DFT results

Within PBEsol ΔSCF on r2SCAN+rVV10 geometries, a surface Si atom (bonded to 3 Si, and to Si of the adsorbate; 0.3 Å below the adsorbate-free surface's top heavy atom; one of 2 alike) beside intact adsorbed SiF2 on unpassivated silicon (100) in the p(2×2) tilted-dimer structure (coverage 0.85 per nm²) (remark: its lab check passed, but had no case like this) is found to have a Si 2p3/2 BE (vs. E_vac of the adsorbate-free surface, one-point calibration to experiment) of 104.23 eV and a Si 2p3/2 BE shift from the substrate signal of -0.11 eV.